First-principles data

C (space group Fd-3m), N on C's site next to a vacancy of C, in its lowest form at each charge | DD-r2SCAN | Ω_rel for q = -1 with EF at the valence-band maximum -0.1 Å^3 | Ω_rel for q = -1 with EF at the conduction-band minimum -0.9 Å^3 | ∂E^f/∂ε_biax, (001) plane, tensile ε > 0, q = -1, EF = VBM 3 meV/% | rate of change of the formation energy with uniaxial-stress tensile strain along [110], q = -1, Fermi energy at the valence band edge, lowest value over orientations -42 meV/% | maximum strain derivative of the defect formation energy over orientations, uniaxial tension along [110], charge state -1, Fermi level at the VBM 45 meV/%
3C-SiC (space group F-43m), interstitial Li, in the lowest form on its migration path | GGA-PBEsol (remark: not checked against measurements) | Ω_rel for q = +1 with EF at the valence-band maximum 4.9 Å^3 | Ω_rel for q = +1 with EF at the conduction-band minimum 4.2 Å^3
HfO2 (space group Pca21), interstitial H next to interstitial H, in its lowest form at each charge | DD-r2SCAN (remark: the pair may not be bound; not checked against measurements) | Ω_rel for q = +2 with EF at the valence-band maximum 3.5 Å^3 | Ω_rel for q = +2 with EF at the conduction-band minimum 7.1 Å^3 | ∂E^f/∂ε_biax, (001) plane, tensile ε > 0, q = +2, EF = VBM -64 meV/% | strain coefficient of the formation energy for uniaxial stress along [100], tension positive, charge state q = +2, EF = VBM -69 meV/%
alpha-quartz silicon(IV) oxide, iron interstitial, ground-state configuration in each charge state | DD-r2SCAN (remark: not checked against measurements) | Ω_rel for q = +1 with EF at the valence-band maximum 12.5 Å^3 | Ω_rel for q = +1 with EF at the conduction-band minimum 33.1 Å^3